With MACE-MPA-0 (machine-learned potential), we obtain for LaYInCd (space group F-43m) (remark: without LO-TO splitting) a highest-frequency Γ mode without LO–TO splitting of 119 cm⁻¹.